Simulation summary

Task: estimate the PBEsol result for a sheet of SnGeSeTe in Pmc21 (3 layers) (remark: doubtful).
Answer: E_vac − E_CBM 3.7 eV

Q: What does PBE give for the (100) surface of Al2SeS in Pmn21 (9.4 Å film)?
A: The E_vac − E_CBM is 4.1 eV.

Task: estimate the optB88-vdW result for a sheet of 2H-WTe2 (number of layers: 1).
Answer: E_vac − E_CBM 3.8 eV

Task: estimate the HSE06@PBE result for a (11-20) slab of trigonal MgCdZnO3 in P3m1, No. 156 (5.0 Å slab).
Answer: E_vac − E_CBM 4.0 eV